Compound  Space group  Method  Remark  Density of states within about 0.2 eV of the Fermi energy [states/eV per atom]
AuNiPdSn  P3m1  GGA-PBEsol  doubtful  0.587
ordered Hf₀.₈Ti₀.₂N  C2/m, monoclinic  SCAN  -  0.343